Calculated properties

formula & system & functional & remark & number of s electrons gained within the atom's sphere on introducing the defect \\
\hline
low-density non-crystalline InGaZnO$_{4}$ (mass density 5.24 g/cm³) & Ga atom (with a share of the trapped electrons; neighbours O at 1.87, 1.90 and 1.92 Å; nearest metal Zn at 2.51 Å; 1.81 Å from the defect) at an O vacancy (charge 0; the missing O was bonded to 1 In, 1 Ga and 1 Zn; nearest metals Zn at 1.6 Å, Ga at 1.8 Å, In at 2.5 Å, Zn at 2.6 Å and In at 3.1 Å) & r2SCAN & a learned potential made the glass & 0.09 \\